Calculated properties

| crystal | system | functional | remark | change in E_ads with respect to the pristine surface (positive = less strongly bound) [eV] |
|---|---|---|---|---|
| H2 adsorbed on Mo(110) precovered with 12.5 CO per nm² | 1.12 nm² cell | RPBE//rev-vdW-DF2 | the same calculation in rev-vdW-DF2 missed its lab check on clean surfaces; it may split as it lands; it binds differently on the clean surface | 0.21 |
| Ru(cyclo[CH2CHCHCHCHCH])(CO)3 adsorbed on Ru(0001) precovered with 10.1 O per nm² | 1.59 nm² cell | RPBE//rev-vdW-DF2 | the same calculation in rev-vdW-DF2 missed its lab check on clean surfaces; an adsorbed state may be short-lived | 1.99 |